{"formula": "CaTaIr2Al", "sg": "I-4m2, tetragonal", "xc": "r²SCAN", "energy below which phonons contribute half of the electrical resistivity at 77 K [meV]": 8.8}
{"formula": "Nb5S4", "sg": "I4/m, tetragonal", "xc": "r²SCAN", "energy below which phonons contribute half of the electrical resistivity at 77 K [meV]": 12}